DFT results

Q: What does r2SCAN on r2SCAN+rVV10 geometries give for the reaction Si-O + NH3 → Si-NH2 + H-O of one molecule with one Si-O bond in amorphous Zn2SiO4 (at one 1.61 Å bond picked as typical, with the attacked Si bonded to 4 O, and the leaving O to 1 Si and 2 Zn at angles of 108° and 143° to the bond) (remark: barely checked against measurements; a learned potential made the glass; other bonds change too; probably about 0.2 eV too low, to judge by coupled cluster on molecules; the search is unsure in glasses with a metal; includes the molecule's move from another atom, where it may react more easily; the attacked bond doesn't fully break)?
A: The energy barrier relative to the most stable pre-reaction complex at the bond is 1.76 eV.

Q: What does r2SCAN+rVV10 give for a surface Hf atom (bonded to 6 O, and to Br of the adsorbate; 1.9 Å below the adsorbate-free surface's top heavy atom) beside reacted HBr (split into Br (on Hf) and H (on O)) on hydroxyl-terminated monoclinic HfO2 (-111) (terminal OH: 2.3 nm⁻², bridging OH: 2.3 nm⁻², H2O: 2.3 nm⁻²) (coverage = 0.76/nm2) (remark: other products may be lower)?
A: The d_min(Hf–O) is 2.07 Å, the maximum bond distance r_max(Hf–O) is 2.25 Å and the d(Hf–Br_ads) is 2.79 Å.

Task: estimate the rev-vdW-DF2 result for an ordered monolayer of the amine C18H39N (R-NH2 → RNH2*, R = octadecyl) on unpassivated tetragonal W2N(001) slab with the β-Mo2N structure (packing density 5.46 molecules/nm², 1 per supercell).
Answer: no. of gauche bonds in tails 0 per cell, average number of bonds anchoring the adsorbate to the surface 1 per molecule and d(N_mol–W_surf) 2.26 Å

Q: What does RPBE give for Mg grain boundary diffusion along the Σ9 (221)[1-10] symmetric tilt boundary in fcc Cu (remark: the same calculation in r2SCAN missed its lab check; may depend on the cell's width)?
A: The E_m(Mg_i) along [1-10], interstitial or interstitialcy is 0.50 eV and the E_m(Mg_i) along [11-4], interstitial or interstitialcy is 0.75 eV.

Q: What does RPBE on rescaled r2SCAN geometries give for the V_Ti–Cl complex in Al1 N2 Ti1 [I4_1/amd] (Cl, neighbour shell 6 N/3 Ti/1 Al, one Al sitting on an Ti site instead of its own) (remark: not checked against measurements; the small cell strains the interstitial, raising its energy; the lone vacancy reconstructs, with one Al atom moved from its own site to a site of Ti)?
A: The ZPE-uncorrected E_bind(Cl_i–vacancy) with attraction taken as positive is 1.41 eV and the trapping energy of interstitial chlorine at the vacancy (positive if trapping is favourable, including r2SCAN zero-point energy) is 1.41 eV.

Task: estimate the r2SCAN meta-GGA result for an O atom (bonded to 2 In and 2 Zn; 3.47 Å from the defect) at an O vacancy holding one H (charge +1; as H on metal; the missing O was bonded to 2 In, 1 Ga and 1 Zn; nearest metals Ga at 1.7 Å, In at 2.2 Å, In at 2.5 Å, Zn at 2.5 Å and Ga at 3.2 Å) in amorphous In-Ga-Zn-O (In:Ga:Zn = 2:1:3) (remark: such values missed their lab check; a learned potential made the glass).
Answer: ¹⁷O quadrupolar coupling constant C_Q -2.45 MHz and asymmetry parameter of the nuclear quadrupole interaction 0.46

Task: estimate the r2SCAN on HSE06 geometries result for Zr substituting for Al paired with Si substituting for Al in alpha-Al2O3 [R-3c] (charge +1, spin 1/2, about C1 symmetry, nucleus: O with 4 Al at 1.89 to 1.99 Å, 3.05 Å from the atom with the most spin) (remark: this charge is never the stable one; in a test radical the isotropic part was over 25% off the all-electron value).
Answer: ¹⁷O isotropic hyperfine coupling constant -11.8 MHz and ¹⁷O anisotropic HFCC A_aniso (A∥ = A_iso + 2A_aniso) -1.33 MHz

Task: estimate the LAK on r2SCAN geometries result for an O atom (bonded to 1 In and 2 Ga at 1.93 to 2.17 Å) in amorphous In-Ga-Zn-O (In:Ga:Zn = 2:3:1) (pristine, quenched model 4) (remark: such values missed their lab check; a learned potential made the glass).
Answer: ¹⁷O quadrupolar coupling constant C_Q 1.75 MHz

Q: What does r2SCAN meta-GGA give for Te on a lattice site paired with S on a lattice site in c-Si (charge-state-specific ground-state geometry)?
A: The relaxation volume for q = +2, E_F at the VBM is 13.8 Å^3, the charge-state +2 relaxation volume, Fermi level pinned to the conduction band edge is 8.1 Å^3, the dE_f/dε_∥ ((001) biaxial strain, tension positive, charge state +2, E_F = E_VBM) is -105 meV/%, the strain sensitivity of the defect formation energy under [110] uniaxial tensile stress, signed minimum over orientations (q = +2, Fermi level at VBM) is -100 meV/% and the maximum strain derivative of the defect formation energy over orientations, uniaxial tension along [110], charge state +2, Fermi level at the VBM is 1 meV/%.

Task: estimate the HSE06 on r2SCAN geometries result for an O atom (bonded to 2 In and 1 Ga; 3.19 Å from the defect) at interstitial H (charge -1; as a hydroxyl; nearest metals Ga at 2.4 Å, In at 2.5 Å, In at 2.6 Å, In at 2.6 Å and In at 2.9 Å) in a-InGaO (In:Ga = 2:1) (remark: such values missed their lab check; a learned potential made the glass; it may ionize in a larger cell; metals trap two of the electrons, and in HSE06 such forms are almost never as stable as charge +1).
Answer: ¹⁷O quadrupolar coupling constant C_Q 5.00 MHz

Task: estimate the r2SCAN on HSE06 geometries result for La on Zr's site next to interstitial H in HfZrO4 [Pc] (polar orthorhombic phase, Hf and Zr in alternate (001) planes, charge -1, spin 1/2, about C1 symmetry, nucleus: Zr with 7 O at 2.08 to 2.21 Å, 3.29 Å from the atom with the most spin) (remark: this charge is never the stable one).
Answer: spin density integrated over the atom's Voronoi cell 0.130 electrons

Task: estimate the HSE06 hybrid DFT result for interstitial Ta in 3R-MoS2 [R3m] (remark: a lower state may be missing; spin-orbit coupling matters here, and is left out; a less sure level; may be too deep; less sure for a partly filled d or f shell; this method missed its lab check).
Answer: (+1/0) defect level below the bottom of the conduction band 0.13 eV

Q: What does r2SCAN+rVV10 on r2SCAN geometries give for one impact of a neutral 50 eV Ar atom on structurally rearranged model of a-Si3N4 with F and NH species (30° off-normal incidence, trajectory 0.63 Å from N 1.0 Å beneath the top and 1.27 Å from H 0.8 Å beneath the top, 0 K substrate, at the instant the projectile feels the largest force) (remark: not checked against measurements; one trajectory, not a mean; a learned potential made the glass)?
A: The potential energy change ΔE_pot from the resting slab and far-off projectile is 13.81 eV.

Task: estimate the r2SCAN meta-GGA result for a Ga atom (bonded to 4 O; 3.90 Å from the defect) at interstitial H (charge -1; as a hydroxyl; nearest metals Ga at 2.3 Å, Ga at 2.5 Å, Ga at 2.5 Å, Zn at 3.0 Å and Zn at 3.5 Å) in amorphous Ga-Zn oxide (Ga:Zn = 1:2) (remark: not checked against measurements; a learned potential made the glass; metals trap two of the electrons, and in HSE06 such forms are almost never as stable as charge +1; without the cell's charged background, about 0.2 eV higher per unit of positive charge; with the core hole its sign may differ).
Answer: initial-state gallium 1s core-electron binding energy minus its mean value in the film without defects -0.38 eV and initial-state gallium 1s core-electron binding energy minus that of the same atom without the defect -0.17 eV

Q: What does r2SCAN+rVV10 give for Si adatom on free-standing monolayer MoSi2N4 (remark: not checked against measurements)?
A: The binding energy of the free neutral atom to the sheet (positive if bound) is 0.81 eV.

Q: What does HSE06 hybrid DFT give for an ordinary Si-O bond in the near-interface region of a-HfO2 on a-SiO2, model 2 (0.7 Å into the amorphous SiO2 from interface 1, total charge 0, reaction: Si-O + H2 → Si-H + H-O) (remark: one path at one site in one model; not checked against measurements)?
A: The E_TS − E_IS is 2.69 eV, the backward barrier is 0.69 eV and the total-energy change from initial to final state is 2.00 eV.